Computed values

gaseous SnH2(OH)2, name: dihydridodihydroxotin by binary-encounter-Bethe (BEB) theory on G0W0 levels//ωB97X-D3(BJ) (remark: not checked against measurements) -> total electron-impact ionization cross section Q_ion(12 eV) 0.0764 Å², total electron-impact ionization cross section Q_ion(15 eV) 0.959 Å², total electron-impact ionization cross section Q_ion(20 eV) 2.84 Å², total electron-impact ionization cross section Q_ion(30 eV) 5.54 Å², total electron-impact ionization cross section Q_ion(50 eV) 7.84 Å², total electron-impact ionization cross section Q_ion(70 eV) 8.43 Å²